DFT results

EAM (force field) run on Ta₃W₄Mo (P4/mmm, No. 123) finished: shear modulus (Hill average) = 111.8 GPa, Young's modulus (Hill average) = 292.4 GPa, elastic constant C11 = 379.5 GPa, elastic constant C12 = 188.2 GPa, elastic constant C13 = 188.6 GPa, elastic constant C33 = 384.9 GPa